Calculated properties

compound & symmetry & system & method & computed band gap [eV] \\
\hline
Ge2 Nb1 Si2 W1(010) & Cm, no. 8 & d_slab = 8.2 Å & r²SCAN+rVV10 & 0.00 \\
La1 Te1 & - & (001) thin film, with a thickness of about 10 Å & DFT (PBE) & 0.00 \\